CHCCHCO adsorbed on the Al/Ru-terminated RuAl(110) surface by detailed balance with unit sticking on rev-vdW-DF2 (remark: this method missed its lab check on binding energies) => log10 of the desorption rate constant in s⁻¹ (200 °C) -25.6, log10 of the desorption rate constant in s⁻¹ (300 °C) -17.7, log10 of the desorption rate constant in s⁻¹ (400 °C) -12.1
AlClI2 on Al-terminated D0₂₃-ZrAl3(110) by detailed balance with unit sticking on RPBE//rev-vdW-DF2 (remark: the same calculation in rev-vdW-DF2 missed its lab check on binding energies; some starts fell apart, so it may be short-lived) => log10 of the desorption rate constant in s⁻¹ (200 °C) 1.9, log10 of the desorption rate constant in s⁻¹ (300 °C) 4.6, log10 of the desorption rate constant in s⁻¹ (400 °C) 6.4
HN(CH3)2 on the θ-CuAl2(101) surface terminated by Al and Cu by detailed balance with unit sticking on RPBE//rev-vdW-DF2 (remark: the same calculation in rev-vdW-DF2 missed its lab check on binding energies) => log10 of the desorption rate constant in s⁻¹ (200 °C) 12.7, log10 of the desorption rate constant in s⁻¹ (300 °C) 13.3, log10 of the desorption rate constant in s⁻¹ (400 °C) 13.7
NO adsorbed on Rh(100) by detailed balance with unit sticking on RPBE//rev-vdW-DF2 (remark: the same calculation in rev-vdW-DF2 missed its lab check on binding energies) => log10 of the desorption rate constant in s⁻¹ (200 °C) -5.8, log10 of the desorption rate constant in s⁻¹ (300 °C) -2.0, log10 of the desorption rate constant in s⁻¹ (400 °C) 0.7
Al(N(CH3)2)2Cp adsorbate on Al-terminated NiAl(100) by detailed balance with unit sticking on RPBE//rev-vdW-DF2 (remark: the same calculation in rev-vdW-DF2 missed its lab check on binding energies; an adsorbate's ring lies on the surface, and has nearly left its metal) => log10 of the desorption rate constant in s⁻¹ (200 °C) 2.3, log10 of the desorption rate constant in s⁻¹ (300 °C) 5.9, log10 of the desorption rate constant in s⁻¹ (400 °C) 8.4